DFT results

MgSc2SiO6 (P-6m2)
functional: MACE-MPA-0+D3(BJ) (machine-learned potential)
ΔEf: -3.14 eV per atom